Computed values

Formula, System, Method, Remark, Result
Mo_4 on clean ZrN(100), "lowest-energy structure found, unreacted with the surface", RPBE, the same calculation in r2SCAN+rVV10 missed its lab check, "cluster binding energy per atom vs. separated adatoms on the surface (positive = bound) 1.44 eV; energy required to detach a single atom from the cluster onto the bare surface as an isolated adatom 2.68 eV; energy per atom relative to the bulk metal 1.80 eV; per-atom atomisation energy of the adsorbed cluster into gas-phase atoms, leaving the clean slab 3.85 eV; fragmentation energy, N → 2 + 2 atoms, both fragments adsorbed 2.34 eV"
5-atom Ti cluster on the Cu(111) surface, "lowest-energy structure found, unreacted with the surface", r2SCAN+rVV10, this method missed its lab check, "cluster binding energy per atom vs. separated adatoms on the surface (positive = bound) 0.52 eV; energy required to detach a single atom from the cluster onto the bare surface as an isolated adatom 0.72 eV; energy per atom relative to the bulk metal 0.95 eV; per-atom atomisation energy of the adsorbed cluster into gas-phase atoms, leaving the clean slab 3.92 eV; fragmentation energy, N → 3 + 2 atoms, both fragments adsorbed 1.02 eV"
"5-atom Ir cluster on TiN(111), with a full layer of O in the places of the next N, and H on one O in three", "lowest-energy structure found, unreacted with the surface", r2SCAN+rVV10, "this method missed its lab check; a larger cell may hold a lower, longer shape; rests on an intact structure that is metastable against reacting with the surface; the program warned about an electronic state; an idealized termination", "cluster binding energy per atom vs. separated adatoms on the surface (positive = bound) 2.93 eV; energy required to detach a single atom from the cluster onto the bare surface as an isolated adatom 3.60 eV; energy per atom relative to the bulk metal 3.28 eV; per-atom atomisation energy of the adsorbed cluster into gas-phase atoms, leaving the clean slab 4.30 eV; fragmentation energy, N → 3 + 2 atoms, both fragments adsorbed 4.17 eV"
Au_4 on clean Ge(100)-p(2×2) with buckled dimers, "lowest-energy structure found, unreacted with the surface", rev-vdW-DF2, the same calculation in r2SCAN+rVV10 missed its lab check; may include a change of the surface itself; rests on an intact structure that is metastable against reacting with the surface; the flat form isn't level, cluster binding energy per atom vs. separated adatoms on the surface (positive = bound) 0.25 eV
Al_2 on clean MgO(100), "lowest-energy structure found, unreacted with the surface", rev-vdW-DF2, the same calculation in r2SCAN+rVV10 missed its lab check, "cluster binding energy per atom vs. separated adatoms on the surface (positive = bound) 0.60 eV; energy required to detach a single atom from the cluster onto the bare surface as an isolated adatom 1.20 eV; energy per atom relative to the bulk metal 1.50 eV; per-atom atomisation energy of the adsorbed cluster into gas-phase atoms, leaving the clean slab 1.84 eV"
Ta_2 on clean GaAs(110), "energetically lowest form found, including reactive binding to the surface", rev-vdW-DF2, "the same calculation in r2SCAN+rVV10 missed its lab check; may include a change of the surface itself; it reacts with the surface, and a lower structure may well be missing", "cluster binding energy per atom vs. separated adatoms on the surface (positive = bound) 0.94 eV; energy per atom relative to the bulk metal 1.81 eV; per-atom atomisation energy of the adsorbed cluster into gas-phase atoms, leaving the clean slab 6.44 eV"
Ir_6 on clean rutile TiO2(110), "lowest-energy structure found, unreacted with the surface", r2SCAN+rVV10, this method missed its lab check; depends on the slab's thickness, "cluster binding energy per atom vs. separated adatoms on the surface (positive = bound) 2.43 eV; energy required to detach a single atom from the cluster onto the bare surface as an isolated adatom 2.98 eV; energy per atom relative to the bulk metal 2.48 eV; per-atom atomisation energy of the adsorbed cluster into gas-phase atoms, leaving the clean slab 5.10 eV; fragmentation energy, N → 4 + 2 atoms, both fragments adsorbed 3.28 eV; fragmentation energy, N → 3 + 3 atoms, both fragments adsorbed 3.90 eV"
4-atom tungsten cluster on the bare (0001) face of β-Si3N4, "lowest-energy structure found, unreacted with the surface", r2SCAN+rVV10, "this method missed its lab check; the surface is metastable, as it has a lower form", "cluster binding energy per atom vs. separated adatoms on the surface (positive = bound) -0.08 eV; energy required to detach a single atom from the cluster onto the bare surface as an isolated adatom -0.71 eV; energy per atom relative to the bulk metal 1.74 eV; per-atom atomisation energy of the adsorbed cluster into gas-phase atoms, leaving the clean slab 6.61 eV"
"a 5-atom W cluster on fluorinated α-Al2O3(0001), with 15.3 bridging F per nm²", "lowest form found, unreacted with the surface", r2SCAN+rVV10, this method missed its lab check; rests on an intact structure that is metastable against reacting with the surface; the program warned about an electronic state, "cluster binding energy per atom vs. separated adatoms on the surface (positive = bound) 3.83 eV; energy required to detach a single atom from the cluster onto the bare surface as an isolated adatom 5.89 eV; energy per atom relative to the bulk metal 4.36 eV; per-atom atomisation energy of the adsorbed cluster into gas-phase atoms, leaving the clean slab 3.99 eV; fragmentation energy, N → 3 + 2 atoms, both fragments adsorbed 7.27 eV"
2-atom ruthenium cluster supported on monolayer PtSe2 in the 1T phase, "lowest-energy structure found, unreacted with the surface", HSE06+D3(BJ)//r2SCAN+rVV10, the same calculation in r2SCAN+rVV10 missed its lab check; rests on an intact structure that is metastable against reacting with the surface; its magnetic state differs between methods, "cluster binding energy per atom vs. separated adatoms on the surface (positive = bound) 0.11 eV; energy required to detach a single atom from the cluster onto the bare surface as an isolated adatom 0.23 eV; per-atom atomisation energy of the adsorbed cluster into gas-phase atoms, leaving the clean slab 2.83 eV"
a 2-atom Ag cluster on α-cristobalite SiO2(101) with 4.9 F per nm², "lowest form found, unreacted with the surface", rev-vdW-DF2, the same calculation in r2SCAN+rVV10 missed its lab check; a cluster changed between flat and heaped in this method, "cluster binding energy per atom vs. separated adatoms on the surface (positive = bound) 0.87 eV; energy required to detach a single atom from the cluster onto the bare surface as an isolated adatom 1.75 eV; energy per atom relative to the bulk metal 1.74 eV; per-atom atomisation energy of the adsorbed cluster into gas-phase atoms, leaving the clean slab 1.03 eV"
Al 6-mer on monolayer hexagonal BN, "lowest-energy structure found, unreacted with the surface", rev-vdW-DF2, the same calculation in r2SCAN+rVV10 missed its lab check, "cluster binding energy per atom vs. separated adatoms on the surface (positive = bound) 1.68 eV; energy required to detach a single atom from the cluster onto the bare surface as an isolated adatom 2.55 eV; energy per atom relative to the bulk metal 1.35 eV; per-atom atomisation energy of the adsorbed cluster into gas-phase atoms, leaving the clean slab 2.00 eV; fragmentation energy, N → 4 + 2 atoms, both fragments adsorbed 3.48 eV; fragmentation energy, N → 3 + 3 atoms, both fragments adsorbed 3.59 eV"
Ru_4 on fully CH3-terminated Si(111) (one CH3 on each top Si atom), "lowest-energy structure found, unreacted with the surface", rev-vdW-DF2, the same calculation in r2SCAN+rVV10 missed its lab check; may include a change of the surface itself; an atom lies within the surface; includes the cost of raising sunken adatoms to the surface, cluster binding energy per atom vs. separated adatoms on the surface (positive = bound) -1.67 eV
Pd_2 cluster on graphene, "lowest-energy structure found, unreacted with the surface", rev-vdW-DF2, the same calculation in r2SCAN+rVV10 missed its lab check, "cluster binding energy per atom vs. separated adatoms on the surface (positive = bound) 0.28 eV; energy required to detach a single atom from the cluster onto the bare surface as an isolated adatom 0.55 eV; energy per atom relative to the bulk metal 2.43 eV; per-atom atomisation energy of the adsorbed cluster into gas-phase atoms, leaving the clean slab 1.60 eV"
Mn_2 on clean GaN(10-10), "lowest-energy structure found, unreacted with the surface", r2SCAN+rVV10, this method missed its lab check, "cluster binding energy per atom vs. separated adatoms on the surface (positive = bound) 0.08 eV; energy required to detach a single atom from the cluster onto the bare surface as an isolated adatom 0.16 eV; per-atom atomisation energy of the adsorbed cluster into gas-phase atoms, leaving the clean slab 2.59 eV"
6-atom Au cluster on the Ag(111) surface, "lowest-energy structure found, unreacted with the surface", r2SCAN+rVV10, "this method missed its lab check; a larger cell may hold a lower, longer shape", "cluster binding energy per atom vs. separated adatoms on the surface (positive = bound) 0.31 eV; energy required to detach a single atom from the cluster onto the bare surface as an isolated adatom 0.53 eV; energy per atom relative to the bulk metal 0.41 eV; per-atom atomisation energy of the adsorbed cluster into gas-phase atoms, leaving the clean slab 3.41 eV; fragmentation energy, N → 4 + 2 atoms, both fragments adsorbed 0.87 eV; fragmentation energy, N → 3 + 3 atoms, both fragments adsorbed 0.81 eV"